First-principles data

With PET-OMat-S (machine-learned potential), we obtain for tetragonal copper tungsten silicide (Cu5WSi4) (No. 123) (remark: without LO-TO splitting) a highest zone-center phonon of 323 cm⁻¹.